Simulation summary

crystal, symmetry, system, method, remark, result
AlGaP2, P2/m, "(001) slab, 6.5 Å film", DFT (LDA), doubtful: it includes the strain energy of another functional's geometry, surface energy 1.06 J/m2
Mg2C3, C2/m, "W substituting for Mg, 1 in 16", DFT (r2SCAN), -, lattice constant a 4.758 Å; lattice constant b 4.694 Å; lattice constant c 4.976 Å; mean distance from the doped site to its 6 nearest neighbours 2.295 Å; change in volume per atom -0.543 %
ZnAuTi4, P4/mmm, "(110) slab, 4.2 Å film", BLYP, doubtful: it includes the strain energy of another functional's geometry, surface energy 1.55 J/m2
ZrSi2-type HfGe2, -, "(110) slab, 11.0 Å film", DFT-PBEsol, -, surface energy 1.74 J/m2
IrRu4Sc6, Imm2, -, BEEF-vdW, -, volume 18.1 Å³/atom
CaB2F8, C2/m, -, DFT (r2SCAN), -, calculated band gap 8.81 eV
ZnSnSbBi, -, "(11-20) surface slab, about 9 Å thick (on the ordered crystal's own axes), with As for the outermost Bi", hybrid DFT (HSE06), -, calculated band gap 0.52 eV
V2MgO2F8, -, "neutral F-site vacancy (v_F) (site 2 of 3) in a sheet, 26-atom cell", DFT (r2SCAN), -, net spin moment of the cell 1 μB; largest spin moment on one atom 0.411 μB
AlRuMo, I4mm, -, DFT (r2SCAN), -, volume 14.2 Å³/atom
scheelite-type VYO4, -, "substitutional Bi on the Y site (Bi_Y), 12.5% Bi", hybrid DFT (HSE06), -, lattice constant a 5.027 Å; lattice constant c 11.26 Å; mean distance from the doped site to its 8 nearest neighbours 2.429 Å; change in volume per atom 0.965 %
Sc3InN4, Cmmm, "Zr substituting for Sc (site 3 of 3), 1 in 12", hybrid DFT (HSE06), -, calculated widest gap near the Fermi level 1.581 eV; calculated gap between filled and empty levels 0.000 eV
Ge5Si7, Pm, "substitutional As on the Ge site (As_Ge) (site 1 of 5), 1 in 10", DFT-PBEsol, -, substitution energy 0.51 eV